With vdW-DF-cx, we obtain for tetragonal Sc2HfIr3 (space group P4/mmm) an average DOS within approximately ±0.2 eV of the Fermi level of 0.382 states/eV per atom.